{"compound": "orthorhombic Ca2ThS4", "space_group": "Cmmm", "method": "HSE06", "calculated Eg (direct) [eV]": 3.606}
{"compound": "triclinic AgAuN4Te2", "space_group": "P-1", "system": "+0.75% uniaxial strain along [010]", "method": "HLE17", "calculated Eg (direct) [eV]": 0.779}